bare Mo2N(001) in its β phase, ordered monolayer of the phosphonic acid C4H11O3P (R-PO(OH)2 → RPO3H* + ½ H2, R = butyl), 3.69 molecules/nm², 2 per cell by rev-vdW-DF2 (remark: not checked against measurements; r2SCAN+rVV10's magnetism here may be an artefact) → bare-substrate work function 4.13 eV